Computed values

At the r²SCAN level, the 119Sn Mössbauer spectrum of Ba2Rh4SnSb3 [P-4m2] shows an isomer shift (IS) at the Sn site relative to CaSnO3 or SnO2 of 1.88 mm/s, a Sn quadrupole splitting of 1.15 mm/s, a principal EFG component Vzz at the Sn site of -13.8 ×10²¹ V/m² and an asymmetry parameter of the electric field gradient at Sn of 0.00.
According to r²SCAN, the 119Sn Mössbauer spectrum of tetragonal Co1 Sn1 Ti4 [P4/mcc, #124] has an isomer shift (IS) at the Sn site relative to CaSnO3 or SnO2 of 1.74 mm/s, a Sn quadrupole splitting of -1.17 mm/s, a principal EFG component Vzz at the Sn site of 14.1 ×10²¹ V/m² and an asymmetry parameter of the electric field gradient at Sn of 0.00.
At the r²SCAN level, the 119Sn Mössbauer spectrum of triclinic Na3 Ni2 O6 Sn1 [P-1, #2] shows an isomer shift (IS) at the Sn site relative to CaSnO3 or SnO2 of 0.34 mm/s, a Sn quadrupole splitting of -0.58 mm/s, a principal EFG component Vzz at the Sn site of 6.73 ×10²¹ V/m² and an asymmetry parameter of the electric field gradient at Sn of 0.53.
According to r²SCAN, the 119Sn Mössbauer spectrum of ZrRhIrSn [F-43m] has an isomer shift (IS) at the Sn site relative to CaSnO3 or SnO2 of 1.24 mm/s, a Sn quadrupole splitting of -0.02 mm/s, a principal EFG component Vzz at the Sn site of 0.198 ×10²¹ V/m² and an asymmetry parameter of the electric field gradient at Sn of 0.00.
At the r²SCAN+rVV10 level, the 119Sn Mössbauer spectrum of orthorhombic Ba1 S4 Sn1 Sr2 [Imma, #74] shows an isomer shift (IS) at the Sn site relative to CaSnO3 or SnO2 of 4.07 mm/s, a Sn quadrupole splitting of 0.06 mm/s, a principal EFG component Vzz at the Sn site of -0.70 ×10²¹ V/m² and an asymmetry parameter of the electric field gradient at Sn of 0.09.
According to r²SCAN+rVV10, the 119Sn Mössbauer spectrum of monoclinic Au1 Sb1 Sn1 Te3 [P2_1/m, #11] has an isomer shift (IS) at the Sn site relative to CaSnO3 or SnO2 of 3.52 mm/s, a Sn quadrupole splitting of -0.51 mm/s, a principal EFG component Vzz at the Sn site of 5.74 ×10²¹ V/m² and an asymmetry parameter of the electric field gradient at Sn of 0.68.
At the r²SCAN level, the 119Sn Mössbauer spectrum of orthorhombic H3 Rb1 Sn1 [Pnma, #62] shows an isomer shift (IS) at the Sn site relative to CaSnO3 or SnO2 of 2.14 mm/s, a Sn quadrupole splitting of 2.00 mm/s, a principal EFG component Vzz at the Sn site of -24.1 ×10²¹ V/m² and an asymmetry parameter of the electric field gradient at Sn of 0.07.
According to r²SCAN+rVV10, the 119Sn Mössbauer spectrum of orthorhombic Ag1 Br4 Li1 Sn1 [Imma, #74] has an isomer shift (IS) at the Sn site relative to CaSnO3 or SnO2 of 4.27 mm/s, a Sn quadrupole splitting of 0.19 mm/s, a principal EFG component Vzz at the Sn site of -2.30 ×10²¹ V/m² and an asymmetry parameter of the electric field gradient at Sn of 0.08.
At the r²SCAN+rVV10 level, the 119Sn Mössbauer spectrum of orthorhombic K1 Na1 S3 Sn1 [Cmcm, #63] shows an isomer shift (IS) at the Sn site relative to CaSnO3 or SnO2 of 1.36 mm/s, a Sn quadrupole splitting of 1.67 mm/s, a principal EFG component Vzz at the Sn site of -19.6 ×10²¹ V/m² and an asymmetry parameter of the electric field gradient at Sn of 0.42.
According to r²SCAN, the 119Sn Mössbauer spectrum of tetragonal Pd9 Sb1 Sn2 [P4/mmm, #123] has an isomer shift (IS) at the Sn site relative to CaSnO3 or SnO2 of 1.69 mm/s.
At the r²SCAN level, the 119Sn Mössbauer spectrum of tetragonal Cu8 S8 Sn1 [P-4m2, #115] shows an isomer shift (IS) at the Sn site relative to CaSnO3 or SnO2 of 1.65 mm/s and a Sn quadrupole splitting of 0.03 mm/s.
At the r²SCAN+rVV10 level, the 119Sn Mössbauer spectrum of Ag2HgSnS4 [I-42m] shows an isomer shift (IS) at the Sn site relative to CaSnO3 or SnO2 of 1.44 mm/s, a Sn quadrupole splitting of 0.02 mm/s, a principal EFG component Vzz at the Sn site of -0.27 ×10²¹ V/m² and an asymmetry parameter of the electric field gradient at Sn of 0.00.